Computed values

## SrCaAuAg (F4̄3m)
PET-OMat-S (machine-learned potential) results
min. optical phonon freq. at Γ (imag. as negative): 43.39 cm^-1

## TiMo₂Sb (Ama2)
PET-OMat-S (machine-learned potential) results
min. optical phonon freq. at Γ (imag. as negative): 111.5 cm^-1

## InAl4P4Sb (R3m), +3% uniaxial strain along [11-20]
PET-OMat-S (machine-learned potential) results
min. optical phonon freq. at Γ (imag. as negative): 36.12 cm^-1

## Li₅AgH₄At₂ (C222)
r2SCAN+D3(BJ)-ATM results
min. optical phonon freq. at Γ (imag. as negative): -163.8 cm^-1
mean clamped-ion dielectric constant: 5.063
directionally averaged long-wavelength refractive index: 2.250

## TiCuAl₄ (P4/mmm)
DFT (PBEsol) results
min. optical phonon freq. at Γ (imag. as negative): 152.9 cm^-1
ab-plane electron-phonon resistivity at 300 K: 19.28 μΩ cm
ρc (phonon-limited, 300 K): 24.96 μΩ cm
e-ph coupling constant: 0.405
electron mean free path λ (300 K): 6.191 nm

## Sr₂In₂O₅ (I4̄2m), on the lattice of Ba2In2O5
r2SCAN+D4 results
min. optical phonon freq. at Γ (imag. as negative): 37.72 cm^-1
mean clamped-ion dielectric constant: 3.961
directionally averaged long-wavelength refractive index: 1.990
birefringence (ne − no): -0.021

## Ge2BiSbSe5 (Cm), +1% uniaxial strain along [100], other dimensions held
SevenNet-0 (machine-learned potential) results
min. optical phonon freq. at Γ (imag. as negative): -81.97 cm^-1

## Cs₂Li₂SeTe (P4mm)
PET-MAD-S 1.6 (machine-learned potential) results
min. optical phonon freq. at Γ (imag. as negative): 50.84 cm^-1